DFT results

[transition-state theory on r²SCAN+rVV10 (no better than guessing on published processes)] bare Mo(110) versus amorphous Si3N4 with 4.3 NH2 and 4.3 NH per nm², initial uptake of bis(cyclopentadienyl)dihydridomolybdenum after the inhibitor (dimethylamino)trimethylsilane (100 Pa; a full layer wherever it stays), precursor at 10 Pa (remark: this method missed its lab check on sticking probabilities; first steps on ideal surfaces, not a film's selectivity; one patch of a glass that a learned potential made; the slab has a lower form; this approach missed its lab check on selectivity; uptake on Mo(110) is rough): log10 of the uptake rate ratio of Mo(110) to Si3N4 at 150 °C = 16.2, log10 of the uptake rate ratio of Mo(110) to Si3N4 at 250 °C = 13.2, log10 of the uptake rate ratio of Mo(110) to Si3N4 at 350 °C = 11.2